Computed values

Compound & Case & Method & Remark & Metastable transition level above valence band (+6/+5) [eV] & Metastable transition level below conduction band (+6/+5) [eV] \\
\hline
monoclinic HfO$_2$ & defect pair of nitrogen at the oxygen position and nitrogen at the oxygen position & DFT-HSE06 & N_O–N_O(+6) may not be converged & 1.33 & 4.35 \\